TiSTe (space group R-3m) by optB88-vdW (remark: doubtful: it includes the strain energy of another functional's geometry) => E_form -1.16 eV per atom
HfRhNiSn (space group F-43m) by LDA (remark: doubtful: it includes the strain energy of another functional's geometry) => E_form -0.64 eV per atom
CaSb (space group R3m) by r²SCAN => E_form -1.02 eV per atom
Gd2S3-type Y2O3 (space group Pnma) by GGA-PBEsol => E_form -3.57 eV per atom; vs experimental value: Y2O3 (C-type (bcc), Ia-3): formation enthalpy = -1906 kJ/mol (298.15 K)
Mg3MoN4 (space group C2/m) by LDA (remark: doubtful: it includes the strain energy of another functional's geometry) => E_form -1.08 eV per atom
ordered ZnSiP0.5As1.5 (space group C2) by HSE => E_form -0.31 eV per atom
Hf3S3Se2Te (space group Cm) by rev-vdW-DF2 => E_form -1.26 eV per atom
KN3 (space group R-3m) by PET-OMat-S (machine-learned potential) => E_form -0.25 eV per atom; vs experimental value: KN3 (I4/mcm): formation enthalpy = -1.4 kJ/mol (298 K)
orthorhombic TlO4Cl (space group Pnma) by MACE-MPA-0 (machine-learned potential) => E_form -0.44 eV per atom; vs experimental value: formation enthalpy = -0.238 eV/atom (orthorhombic, 298 K)
Ti5MoC6 (space group C2/m) by r²SCAN => E_form -0.92 eV per atom
ordered Mg0.125Zn0.5Cd0.375S0.25Se0.25Te0.5 (space group P1) by vdW-DF2 (remark: doubtful: it includes the strain energy of another functional's geometry) => E_form -0.65 eV per atom
ordered Ba0.5Sr0.5BF5 (space group Imm2) by GGA-PBEsol => E_form -3.36 eV per atom
ordered Sc3AsSe1.5S0.5 (space group C2) by GGA-PBEsol => E_form -1.69 eV per atom
TaO2 (space group P21/c) by r²SCAN => E_form -2.85 eV per atom
Pd5AgSn3 (space group P63/mcm) by r²SCAN+rVV10 => E_form -0.48 eV per atom
Fr2NaFeCl6 (space group Fm-3m) by r²SCAN => E_form -1.82 eV per atom
SnZnTe2 (space group P63mc) by TM (remark: doubtful: it includes the strain energy of another functional's geometry) => E_form -0.20 eV per atom
YScGa (space group P4/nmm) by SOGGA (remark: doubtful: it includes the strain energy of another functional's geometry) => E_form -0.46 eV per atom
V2PdAgS4 (space group P-3m1) by r²SCAN => E_form -0.84 eV per atom
MnGeS4 (space group C2/m) by LDA (remark: doubtful: it includes the strain energy of another functional's geometry) => E_form -0.48 eV per atom
Zn2SnAs3 (space group Cc) by LDA (remark: doubtful: it includes the strain energy of another functional's geometry) => E_form -0.08 eV per atom
Ti4MnIr (space group P4/mmm) by r²SCAN (remark: doubtful) => E_form -0.40 eV per atom
ordered V3As0.25P0.75 (space group Fm-3) by GGA-PBEsol => E_form -0.68 eV per atom
Sc6Sn2O (space group P-3m1) by r²SCAN+D3(BJ)-ATM => E_form -1.19 eV per atom